DFT results

crystal	case	method	remark	result
a-SiO2 with a surface OH coverage of 4.1 per nm²	reaction Ru(tmm)(CO)3 → Ru(tmm)(CO)2* + CO (Ru(tmm)(CO)3 = tricarbonyl(trimethylenemethane)ruthenium) at a full inhibitor layer of (tert-butyl)(dimethylamino)dimethylsilane (bound by SiMe2(tBu)(NMe2) + H* → SiC6H15* + C2H7N; 2.1 per nm²), surface cell area 1.45 nm²	HSE06-D3(BJ)//r2SCAN+rVV10	not checked against measurements; from a constrained structure, not a true saddle; one patch of a glass that a learned potential made; the slab has a lower form	transition-state energy referenced to the reactants at infinite separation 1.55 eV; activation energy from the adsorbed state 2.23 eV; ΔE_TS = E_TS(with inhibitor) − E_TS(without inhibitor), best site on each surface 0.61 eV
bare (110) face of tungsten	reaction MoCl5 → MoCl5* (between the inhibitors) at a full inhibitor layer of ethanol (bound by EtOH → C2H5O* + ½ H2; 6.7 per nm²), surface cell area 1.48 nm²	rev-vdW-DF2//r2SCAN+rVV10	not checked against measurements; the inhibitors move aside, over an unknown barrier; the top may be a constrained point on the way into the layer	transition-state energy referenced to the reactants at infinite separation 0.16 eV